Computed values

With r2SCAN, we obtain for orthorhombic Sr₆Ag₅Au (#65) a reflectance (450 nm) of 52 %, a reflectance (550 nm) of 42 %, a reflectance (633 nm) of 37 % and a reflectance (650 nm) of 37 %.
Calculations on tetragonal Sc₄PdAl₃ (#123) with r2SCAN yield a reflectance (450 nm) of 51 %, a reflectance (550 nm) of 57 %, a reflectance (633 nm) of 60 % and a reflectance (650 nm) of 60 %.
With r2SCAN, we obtain for monoclinic Ca₄RuIn (#15) a reflectance (450 nm) of 51 %, a reflectance (550 nm) of 52 %, a reflectance (633 nm) of 56 % and a reflectance (650 nm) of 56 %.
With r2SCAN, we obtain for cubic RuRhIn₂ (#225) a reflectance (450 nm) of 43 %, a reflectance (550 nm) of 49 %, a reflectance (633 nm) of 52 % and a reflectance (650 nm) of 49 %.
With r2SCAN, we obtain for monoclinic Pd₃CuAs (#11) a reflectance (450 nm) of 54 %, a reflectance (550 nm) of 57 %, a reflectance (633 nm) of 58 % and a reflectance (650 nm) of 59 %.
With r2SCAN, we obtain for Sc5InGa4 (P4/mmm) a reflectance (450 nm) of 55 %, a reflectance (550 nm) of 57 %, a reflectance (633 nm) of 58 % and a reflectance (650 nm) of 58 %.
Calculations on orthorhombic Ag₄Zn₂Ga (#65) with r2SCAN yield a reflectance (450 nm) of 66 %, a reflectance (550 nm) of 63 %, a reflectance (633 nm) of 62 % and a reflectance (650 nm) of 64 %.
Calculations on Mg3Ag2Au (P-3m1) with r2SCAN yield a reflectance (450 nm) of 84 %, a reflectance (550 nm) of 81 %, a reflectance (633 nm) of 72 % and a reflectance (650 nm) of 71 %.
With r2SCAN, we obtain for Ca2LaPt9 (R-3m) a reflectance (450 nm) of 56 %, a reflectance (550 nm) of 62 %, a reflectance (633 nm) of 63 % and a reflectance (650 nm) of 63 %.
Calculations on trigonal La₂Cu₄ZnSn (#164) with r2SCAN yield a reflectance (450 nm) of 47 %, a reflectance (550 nm) of 51 %, a reflectance (633 nm) of 57 % and a reflectance (650 nm) of 57 %.
Calculations on NiRu2Ir6 (C2/m) with r2SCAN yield a reflectance (450 nm) of 74 %, a reflectance (550 nm) of 75 %, a reflectance (633 nm) of 77 % and a reflectance (650 nm) of 77 %.
With r2SCAN, we obtain for Ca2Pd6B (Fm-3m) a reflectance (450 nm) of 46 %, a reflectance (550 nm) of 52 %, a reflectance (633 nm) of 56 % and a reflectance (650 nm) of 57 %.
With r2SCAN, we obtain for orthorhombic PdPt₃Zn₇ (#63) a reflectance (450 nm) of 49 %, a reflectance (550 nm) of 59 %, a reflectance (633 nm) of 60 % and a reflectance (650 nm) of 61 %.
Calculations on Y3Ag2Zn9 (Immm) with r2SCAN yield a reflectance (450 nm) of 56 %, a reflectance (550 nm) of 60 %, a reflectance (633 nm) of 66 % and a reflectance (650 nm) of 67 %.
Calculations on tetragonal ScHf₂Ni₂ (#127) with r2SCAN yield a reflectance (450 nm) of 47 %, a reflectance (550 nm) of 56 %, a reflectance (633 nm) of 59 % and a reflectance (650 nm) of 60 %.
Calculations on monoclinic La₃Cu₄Zn₇ (#12) with r2SCAN yield a reflectance (450 nm) of 61 %, a reflectance (550 nm) of 62 %, a reflectance (633 nm) of 65 % and a reflectance (650 nm) of 66 %.
With r2SCAN, we obtain for orthorhombic Sr₃Pt₂Au₂Ge₄ (#71) a reflectance (450 nm) of 41 %, a reflectance (550 nm) of 50 %, a reflectance (633 nm) of 47 % and a reflectance (650 nm) of 48 %.
With r2SCAN, we obtain for tetragonal CaMg₉Zn₂ (#141) a reflectance (450 nm) of 82 %, a reflectance (550 nm) of 81 %, a reflectance (633 nm) of 80 % and a reflectance (650 nm) of 81 %.
With r2SCAN, we obtain for C14 YOs2 (P63/mmc) a reflectance (450 nm) of 58 %, a reflectance (550 nm) of 62 %, a reflectance (633 nm) of 64 % and a reflectance (650 nm) of 64 %.
With r2SCAN, we obtain for Hf2PdAu6 (C2/m) a reflectance (450 nm) of 47 %, a reflectance (550 nm) of 49 %, a reflectance (633 nm) of 51 % and a reflectance (650 nm) of 52 %.
With r2SCAN, we obtain for monoclinic La₃Cu₄Au₂ (#12) a reflectance (450 nm) of 44 %, a reflectance (550 nm) of 52 %, a reflectance (633 nm) of 75 % and a reflectance (650 nm) of 77 %.
Calculations on hexagonal SrCu₄Al₆ (#187) with r2SCAN yield a reflectance (450 nm) of 64 %, a reflectance (550 nm) of 64 %, a reflectance (633 nm) of 66 % and a reflectance (650 nm) of 66 %.
With r2SCAN, we obtain for SrCaMg (P4/nmm) a reflectance (450 nm) of 70 %, a reflectance (550 nm) of 80 %, a reflectance (633 nm) of 80 % and a reflectance (650 nm) of 79 %.
Calculations on hexagonal Y₃Mg₃PdGe₂ (#189) with r2SCAN yield a reflectance (450 nm) of 52 %, a reflectance (550 nm) of 48 %, a reflectance (633 nm) of 49 % and a reflectance (650 nm) of 49 %.